DFT results

DFT-r2SCAN gives Ag2GaAlO4 (I-4, No. 82) a formation energy from the elements of -1.71 eV atom⁻¹.

r2SCAN and r2SCAN+rVV10 gives GaSiPS (P3m1) (remark: signs depend on the cell's orientation) a linear electrooptic coefficient r33 (ionic term) of -0.56 pm/V, a linear electrooptic coefficient r51 (ionic term) of -0.22 pm/V, a linear electrooptic coefficient r22 (ionic term) of 0.04 pm/V and a linear electrooptic coefficient r13 (ionic term) of -0.09 pm/V.